Calculated properties

* HfO₂(1̄11) (monoclinic, hydroxylated, terminal OH 2.3/nm², bridging OH 2.3/nm²), band of the Hf-O stretch of OH bonded to two Hf (mixed with the antisymmetric Hf-O stretch of O bonded to three Hf and Mo; one mode per cell) at the reacting site after the step O-H* + MoF6 → O-MoF5* + HF, 1.3 nm² supercell: r²SCAN+rVV10 (remark: other bonds also changed, which the equation doesn't show; the product may have lower forms; less sure, as it couples to atoms that were held) share of the assigned vibration in the band 67 %
* gaseous Lu(OH)2, name: dihydroxolutetium: binary-encounter-Bethe (BEB) theory on G0W0 levels//ωB97X-D3(BJ) (remark: not checked against measurements) electron-impact TICS at 50 eV 8.02 Å², electron-impact TICS at 70 eV 8.62 Å², electron-impact TICS at 100 eV 8.71 Å², electron-impact TICS at 200 eV 7.68 Å², electron-impact TICS at 500 eV 5.29 Å², electron-impact TICS at 1000 eV 3.59 Å²
* AlN(101̄0) fully terminated with F on the top Al atoms and H on the top N atoms, one per atom, recoil ejection of AlF from the surface, single trajectory, recoil energy 14.74 eV, whole AlF group kicked along the outward surface normal, 3 Al–N bonds to the surface, group's Al atom 1.56 Å below the topmost atom, 0.93 nm² cell, 0 K: r²SCAN molecular dynamics AlF kinetic energy perpendicular to the surface at 86.9 fs 0.68 eV, AlF kinetic energy perpendicular to the surface at 116.44 fs 0.68 eV
* scission by aqueous HF₂⁻ of the Hf–N bond in a Hf(OH)₃-NH₂ cluster modeling the oxidized surface of hafnium nitride, microsolvated by 3 extra waters, 1 mol/L etchant, metal binds the entering ligand first: LC-ωPBE-D3(BJ)/SMD//B3LYP-D4 (remark: this method missed its lab check; includes the metal's uptake of water; the metal may hold too few waters) G(reactant complex) − G(separated reactants) at 25 °C -112.4 kJ mol⁻¹, ΔG of TS1 for Hf-F bond formation at 25 °C with respect to the separate reactants -76.0 kJ mol⁻¹, ΔG(INT1) at 25 °C relative to separated reactants (scissile bond intact, incoming non-water ligand coordinated to the metal) -151.3 kJ mol⁻¹, relative free energy of TS2 at 25 °C (Hf-F bond formation, separated reactants taken as zero) -116.5 kJ mol⁻¹, relative Gibbs energy ΔG of INT2 (bond uncleaved, incoming non-water group bound to the metal, 25 °C, separated reactants as zero) -180.6 kJ mol⁻¹, G_rel of the 3rd TS (Hf-N bond-breaking step, T = 25 °C, zero at isolated reactants) -124.7 kJ mol⁻¹